First-principles data

r²SCAN+rVV10//rev-vdW-DF2 gives the sublimation Cu4(C3H5O2)4(s) → Cu4(C3H5O2)4(g) (C3H5O2 has SMILES CCC(=O)[O-]) (molecular crystal, space group P-1, 2 formula units per primitive cell, an ordered model of a disordered crystal) (remark: the same calculation in rev-vdW-DF2 missed its lab check on differences between like compounds; the crystal's bond lengths may be wrong, to judge by measurements) an E_sub (no ZPE or thermal corrections) of 212.6 kJ/mol and a heat of sublimation at 298 K (approximated as static energy − 2RT) of 207.6 kJ/mol.

HSE06 gives the β-Ga2O3 twin boundary with twin plane (-112) (remark: not checked against measurements) a work of separation, W_sep of 1.36 J/m2.

r2SCAN predicts that the Σ25 (534)[11-2] symmetric tilt grain boundary in bcc Mo has a min. Mo-Mo interatomic distance, d_min of 2.48 Å.

harmonic transition-state theory on rev-vdW-DF2 gives the reaction Pt(CH3)3(Cp)* → Pt(CH3)2(Cp)* + CH3* on Si-terminated PtSi(011) (axes b < a < c) (remark: this method missed its lab check on barriers) a base-10 logarithm of the forward reaction rate constant in s⁻¹ at 200 °C of 8.5, a base-10 logarithm of the forward reaction rate constant in s⁻¹ at 300 °C of 9.2, a base-10 logarithm of the forward reaction rate constant in s⁻¹ at 400 °C of 9.6, a common logarithm of the rate constant of the back reaction in s⁻¹ per site, at 300 °C and unit coverages of -15.6 and a log10 of the reactive sticking probability at 300 °C of -1.9.